r2SCAN+rVV10 run on Ru(0001) with 1 ML of H in fcc sites, surface Ru atom (bonded to 2 H and 9 Ru; level with the adsorbate-free surface's top heavy atom) beside reacted CF (turned into CHF (with H from the slab, on Ru)), adsorbate coverage of 0.99 per nm² (remark: other products may be lower) finished: d(Ru–H) = 1.95 Å, min. Ru-Ru bond distance = 2.56 Å, maximum Ru–Ru bond length = 2.70 Å
B2GP-PLYP-D3(BJ)//ωB97X-D3(BJ) run on the gas-phase dissociative electron attachment e⁻ + TaCl4(NHtBu) → TaCl4 + NHtBu⁻ (remark: not checked against measurements) finished: reaction threshold energy from thermochemistry at 0 K = 2.94 eV